Calculations on P substituting for O (site 2 of 2) in Sr5CaO6 (C2/m) (1 in 24) with GGA-PBEsol yield a substitution energy E_sub of 6.55 eV.
Calculations on a cobalt-for-ruthenium substitution in Ta2RuPt (I4/mmm, #139) (1/8 substitution) with GGA-PBEsol yield a substitution energy E_sub of 0.41 eV.
With vdW-DF, we obtain for a vanadium-for-nickel substitution in beta-NiAl (1/16 substitution) (remark: doubtful: it includes the strain energy of another functional's geometry) a substitution energy E_sub of 1.59 eV.
With HSE, we obtain for a copper-for-silicon substitution in ordered LaNiGe0.5Si0.5 (P4mm, #99) (1/4 substitution) a substitution energy E_sub of 1.65 eV.
Calculations on Li substituting for Cu in YScAgCu (P4mm) (1 in 8) with HSE yield a substitution energy E_sub of 0.77 eV.
Calculations on an iron-for-iridium substitution (site 1 of 3) in La2Ir4RhGe3 (C222, #21) (1/12 substitution) with MACE-MPA-0 (machine-learned potential) yield a substitution energy E_sub of 1.10 eV.
Calculations on Sc substituting for Zr in ZrRuNiIn (F-43m) (1 in 8) with MACE-MPA-0 (machine-learned potential) yield a substitution energy E_sub of -0.18 eV.
With GGA-PBEsol, we obtain for Mg substituting for Ti in Ti3Sn (Pm-3m) (1 in 24) a substitution energy E_sub of 0.38 eV.
Calculations on a gallium-for-scandium substitution (site 2 of 2) in Sc6As5Te (C2/m, #12) (1/18 substitution) with PET-OMat-S (machine-learned potential) yield a substitution energy E_sub of 3.27 eV.
Calculations on a strontium-for-indium substitution in chalcopyrite CuInTe2 (1/8 substitution) with SevenNet-l3i5 (machine-learned potential) yield a substitution energy E_sub of -1.32 eV.
Calculations on an iron-for-molybdenum substitution (site 4 of 4) in ordered MoS1.75Te0.25 (P3m1, #156) (1/12 substitution) with vdW-DF2 (remark: doubtful: it includes the strain energy of another functional's geometry) yield a substitution energy E_sub of 1.52 eV.
With PET-OMat-S+D3(BJ) (machine-learned potential), we obtain for Bi substituting for Sb in La2CuSbS5 (Ima2) (1 in 4) a substitution energy E_sub of 0.01 eV.
With LDA, we obtain for a phosphorus-for-sulfur substitution (site 2 of 4) in Mo3SnS4Se4 (P3m1, #156) (1/12 substitution) (remark: doubtful: it includes the strain energy of another functional's geometry) a substitution energy E_sub of 1.53 eV.
Calculations on Te substituting for As (site 4 of 4) in Ga3Al2PAs4 (P1) (1 in 12) with r²SCAN yield a substitution energy E_sub of 1.44 eV.
With GGA-PBEsol, we obtain for an aluminum-for-zinc substitution in Zr3IrRhAuZn3 (P3, #143) (1/9 substitution) a substitution energy E_sub of -0.58 eV.
With LDA, we obtain for Sb substituting for Te (site 1 of 2) in CdZn3S2Te2 (P3m1) (1 in 8) (remark: doubtful: it includes the strain energy of another functional's geometry) a substitution energy E_sub of 1.27 eV.
Calculations on iridium at a substitutional site in hcp Ru (P63/mmc, #194) (1/36 substitution) with GGA-PBEsol yield a substitution energy E_sub of -0.23 eV.
Calculations on a lead-for-bismuth substitution in Ti6ZnBi (P-6m2, #187) (1/6 substitution) with optB88-vdW (remark: doubtful: it includes the strain energy of another functional's geometry) yield a substitution energy E_sub of 0.22 eV.
Calculations on an indium-for-cadmium substitution in CuCd2GaTe4 (I-42m, #121) (1/8 substitution) with LDA (remark: doubtful: it includes the strain energy of another functional's geometry) yield a substitution energy E_sub of 0.62 eV.
Calculations on Sc substituting for Ti (site 1 of 3) in HfTi3C2As2 (P3m1) (1 in 12) with HSE yield a substitution energy E_sub of 0.28 eV.
With r²SCAN, we obtain for a cadmium-for-aluminum substitution in AlVO4 (F-43m, #216) (1/8 substitution) (remark: doubtful) a substitution energy E_sub of 7.40 eV.
Calculations on a bismuth-for-tantalum substitution (next to 4 N and 2 O) in γ-TaNO (1/16 substitution) with r2SCAN+rVV10 yield a substitution energy E_sub of 7.59 eV.
With HSE, we obtain for a lead-for-gallium substitution (next to 2 N) in Ga3NAs2 (C2221, #20) (1/12 substitution) a substitution energy E_sub of 2.34 eV.
Calculations on Ba substituting for Na in KNa2VO4 (I-42m) (1 in 8) with HSE (remark: doubtful: it includes the strain energy of another functional's geometry) yield a substitution energy E_sub of 0.35 eV.
Calculations on an antimony-for-germanium substitution (site 5 of 5) in ordered Sn0.3125Ge0.3125Si0.375 (P3m1, #156) (1/15 substitution) with r²SCAN yield a substitution energy E_sub of 0.57 eV.
With PET-OMat-S+D3(BJ) (machine-learned potential), we obtain for an arsenic-for-silicon substitution (next to 4 Si) in ordered Si0.5Sn0.5 (I-4, #82) (1/15 substitution) a substitution energy E_sub of 0.40 eV.
Calculations on Al substituting for Si (next to 1 Ge and 3 Si) in Si2GeSn (P2/m) (1 in 16) with SOGGA yield a substitution energy E_sub of -0.12 eV.
Calculations on Li substituting for Cd in CdHg2STe2 (Cm) (1 in 6) with WC (remark: doubtful: it includes the strain energy of another functional's geometry) yield a substitution energy E_sub of -0.53 eV.
With GGA-PBEsol, we obtain for a tin-for-carbon substitution in Si3CGe2 (C2221, #20) (1/4 substitution) a substitution energy E_sub of 1.32 eV.
Calculations on a chromium-for-iron substitution in FeRh4Si2 (R-3m, #166) (1/4 substitution) with HSE (remark: doubtful: it includes the strain energy of another functional's geometry) yield a substitution energy E_sub of 0.88 eV.
Calculations on Si substituting for Co in L10 CoPt (P4/mmm) (1 in 16) with GGA-PBEsol yield a substitution energy E_sub of -1.25 eV.
Calculations on Cr substituting for Mn in Hf3Mn2Ir (P4/mmm) (1 in 8) with GGA-PBEsol yield a substitution energy E_sub of 0.67 eV.